First-principles data

Calculations on a Zn atom (bonded to 4 O; 3.92 Å from the defect) at interstitial H (charge -1; as H on metal; nearest metals Zn at 1.6 Å, In at 1.9 Å, Zn at 2.9 Å, In at 3.1 Å and Ga at 3.2 Å) in InGaZnO₄ quenched into the amorphous state at 270 K ps⁻¹ with HSE06 on r2SCAN geometries (remark: such values missed their lab check; a learned potential made the glass; usually not the lowest form at this charge) yield a C_Q(⁶⁷Zn) of 25.2 MHz. Calculations on gaseous PH2(SiMe3) (name: (trimethylsilyl)phosphine) with ωB97X-D3(BJ) yield a zero-point energy of 3.527 eV. With transition-state theory with Eckart tunneling on CCSD(T)//ωB97X-D3(BJ), we obtain for the addition channel of the gas-phase WOF₄ + HCl reaction leading to W(OH)ClF₄ (remark: not checked against measurements; may be far slower at low pressure; its basis overbinds saddles with such heavy atoms, so the barrier is probably too low) a base-10 logarithm of the limiting high-pressure rate constant k_∞ in cm³ molecule⁻¹ s⁻¹ at 100 °C of -26.1, a base-10 logarithm of the limiting high-pressure rate constant k_∞ in cm³ molecule⁻¹ s⁻¹ at 200 °C of -23.4, a base-10 logarithm of the limiting high-pressure rate constant k_∞ in cm³ molecule⁻¹ s⁻¹ at 300 °C of -21.6 and a base-10 logarithm of the limiting high-pressure rate constant k_∞ in cm³ molecule⁻¹ s⁻¹ at 400 °C of -20.3. Calculations on Ti(HCl)CpN adsorbed on N/Ti-terminated TiN(100) with rev-vdW-DF2 (remark: this method missed its lab check; some starts fell apart, so it may be short-lived) yield an E_f [Ti(s)/CH₄(g)/HCl(g)/NH₃(g)/H₂(g) references] of 7.47 eV.